Computed values

According to r²SCAN+rVV10, Sn(NMe2)4 adsorbed on Si(100)-(2×1), with one H on each dimer atom (0.85 intact molecules per nm²) (remark: at best metastable, as a reacted form is lower in r2SCAN+rVV10) has a surface deformation energy of 0.01 eV, an adsorbate strain energy (distortion/interaction analysis) of 0.04 eV, an interaction energy between the distorted adsorbate and distorted surface of -0.66 eV and an Ec^nl contribution to E_ads of -0.55 eV. At the r²SCAN+rVV10 level, AlMeCl2 adsorbed on bare α-Al2O3(0001) (coverage 0.73 per nm², intact) shows a surface deformation energy of 2.33 eV, an adsorbate strain energy (distortion/interaction analysis) of 3.52 eV, an interaction energy between the distorted adsorbate and distorted surface of -10.88 eV and an Ec^nl contribution to E_ads of -0.44 eV.